Compound & Case & Functional & Remark & Result \\
\hline
α-cristobalite SiO2(101) slab bearing 4.9 single silanols (≡Si-OH) per square nanometer of surface & band of the bend of OH bonded to Si (the lower in wavenumber of 2 such; one mode per cell) at the reacting site after the step O-SiMe3* + SiH(NMe2)3 → O-SiH(NMe2)2* + SiMe3(NMe2) (earlier: SiMe3(NMe2) binds at O-H and loses NMe2 as HNMe2), 1.6 nm² cell & GGA-PBEsol & not checked against measurements; the product may have lower forms; rough, from few k-points & infrared band strength per cell, summed over the two in-plane axes 64 km/mol \\
p(2×2) buckled-dimer reconstruction of clean Si(100) & band of the bend of CH bonded to two C and Hf (mixed with the C-C stretch of CH bonded to two C and Hf; the 4th highest in wavenumber of 6 such; 2 modes per cell) at the reacting site after the step HfCp(NMe2)3 → Hf(C5H5)(NMe2)2* + NMe2*, 1.2 nm² cell & rev-vdW-DF2 & not checked against measurements; the product may have lower forms & IR intensity per cell with the field normal to the surface 4.4 km/mol \\